DFT results

| Formula | Symmetry | Functional | Result |
|---|---|---|---|
| orthorhombic C2Ca | Immm | r²SCAN | hole effective mass along the b axis 0.55 m₀; hole mass along the a-axis 2.1 m₀; hole effective mass along the c axis 3.5 m₀ |
| monoclinic As4Li7V | C2/c | r²SCAN | hole effective mass along the b axis 0.76 m₀; m* of holes at 6° from the a-axis 1.9 m₀; effective mass of holes at 6° to the ab-plane normal 2.4 m₀ |
| monoclinic AlB2LiO5 | C2/c | r²SCAN | hole effective mass perpendicular to the ab plane 4.1 m₀; hole effective mass along the b axis 7.2 m₀; hole mass along the a-axis 12 m₀ |
| tetragonal ordered InBr0.2Cl0.8 | I4/m | r²SCAN+rVV10 | ab-plane hole mass 2.4 m₀; hole effective mass along the c axis 0.21 m₀ |
| rhombohedral Ag2Br6RhTl | R-3 | r²SCAN+rVV10 | ab-plane hole mass 1.9 m₀; hole effective mass along the c axis 2.6 m₀ |
| C28H34N8O4Se2 | P-1 | r²SCAN+rVV10 | m* of holes at 2° from the a-axis 2.8 m₀; effective mass of holes at 5° to the ab-plane normal 23 m₀ |
| trigonal O2SeY2 | P-3m1 | r²SCAN | ab-plane hole mass 0.55 m₀; hole effective mass along the c axis 5.2 m₀ |
| rhombohedral ordered TlIn0.5Al0.5F3 | R-3 | r²SCAN | ab-plane hole mass 2.6 m₀; hole effective mass along the c axis 1.7 m₀ |
| monoclinic C7H3F3O2 | P21/c | r²SCAN+rVV10 | effective mass of holes at 11° to the c-axis 2.9 m₀; valence-band hole effective mass at an angle of 11° to the reciprocal axis a* 5.2 m₀; hole effective mass along the b axis 30 m₀ |
| monoclinic BaF6MgRb2 | P21/c | r²SCAN | m* of holes at 14° from the a-axis 37 m₀; effective mass of holes at 14° to the ab-plane normal 45 m₀ |
| triclinic C12H10O4S2 | P-1 | r²SCAN+rVV10 | effective mass of holes at 14° to the ab-plane normal 4.2 m₀; m* of holes at 5° from the a-axis 6.3 m₀; hole mass 22° off [1−10] 48 m₀ |
| tetragonal In2O6Sr3 | I4/mmm | r²SCAN | ab-plane hole mass 0.62 m₀ |
| KAc2AlO5 | I4/mcm | r²SCAN | ab-plane hole mass 0.80 m₀; hole effective mass along the c axis 16 m₀ |
| trigonal Cl6NaSrY | P-31c | r²SCAN+rVV10 | ab-plane hole mass 6.5 m₀; hole effective mass along the c axis 1.2 m₀ |
| Ca5MnN5 | Pbcm | r²SCAN | hole mass along the a-axis 4.9 m₀; hole effective mass along the c axis 7.7 m₀ |
| rhombohedral BiO24P6Ta3 | R3 | r²SCAN | ab-plane hole mass 22 m₀; hole effective mass along the c axis 23 m₀ |
| triclinic C24H12Br2F8N6O2 | P-1 | r²SCAN+rVV10 | effective hole mass m_h parallel to [011] 5.2 m₀; hole mass 8° off [110] 33 m₀ |
| tetragonal BiGaNi2Zr2 | I-42d | r²SCAN | ab-plane hole mass 1.1 m₀; hole effective mass along the c axis 1.1 m₀ |
| monoclinic KB5O7(OH)2·H2O | P21/c | r²SCAN+rVV10 | hole mass 15° off [10−1] 14 m₀; hole effective mass along the b axis 14 m₀; valence-band hole effective mass at an angle of 22° to the reciprocal axis a* 35 m₀ |
| monoclinic AgO8RbTc2 | C2/m | r²SCAN | hole effective mass along the b axis 2.3 m₀; effective mass of holes at 5° to the c-axis 48 m₀ |
| Fe5O8 | C2/m | r²SCAN+U | hole effective mass along the b axis 0.70 m₀; hole effective mass along the c axis 3.5 m₀ |
| triclinic C28H40O2 | P-1 | r²SCAN+rVV10 | hole mass 3° off [110] 6.9 m₀; effective mass of holes at 4° to the ab-plane normal 23 m₀ |
| AgGaSe2 | P-4m2 | r²SCAN+rVV10 | ab-plane hole mass 0.71 m₀; hole effective mass along the c axis 0.70 m₀ |
| orthorhombic Lu4O4Se3 | Amm2 | r²SCAN | hole effective mass along the b axis 0.29 m₀; hole mass along the a-axis 0.78 m₀; hole effective mass along the c axis 2.6 m₀ |